{"compound": "quadruple perovskite SrCu3Ru4O12", "system": "double counting: fixed, kelvin: 600", "method": "r²SCAN+DMFT at 600 K with a fixed double counting", "spectral weight on magnetic ions normalised to the total at the poorer edge of the DMFT energy gap, assigned 0 if there is no gap or a broad band sets it [%]": 0.00}
{"compound": "V3MoO6", "space_group": "R3", "system": "u: 5.9, double counting: fixed, kelvin: 600", "method": "r²SCAN+DMFT at 600 K with U = 5.9 eV and a fixed double counting", "spectral weight on magnetic ions normalised to the total at the poorer edge of the DMFT energy gap, assigned 0 if there is no gap or a broad band sets it [%]": 0.00}
{"compound": "Ca1 O5 V2", "space_group": "#59", "system": "double counting: following, kelvin: 600", "method": "r²SCAN+DMFT at 600 K", "spectral weight on magnetic ions normalised to the total at the poorer edge of the DMFT energy gap, assigned 0 if there is no gap or a broad band sets it [%]": 84}
{"compound": "B20 manganese monosilicide", "space_group": "#198", "system": "j: 1.1, double counting: fixed, kelvin: 600", "method": "r²SCAN+DMFT at 600 K with J = 1.1 eV and a fixed double counting", "spectral weight on magnetic ions normalised to the total at the poorer edge of the DMFT energy gap, assigned 0 if there is no gap or a broad band sets it [%]": 0.00}
{"compound": "Cr4 Cu3 O12 Y1", "space_group": "#204", "system": "double counting: following, kelvin: 600", "method": "r²SCAN+DMFT at 600 K", "spectral weight on magnetic ions normalised to the total at the poorer edge of the DMFT energy gap, assigned 0 if there is no gap or a broad band sets it [%]": 0.00}
{"compound": "VO (vanadium monoxide)", "space_group": "#59", "system": "double counting: following, kelvin: 600", "method": "r²SCAN+DMFT at 600 K", "spectral weight on magnetic ions normalised to the total at the poorer edge of the DMFT energy gap, assigned 0 if there is no gap or a broad band sets it [%]": 92}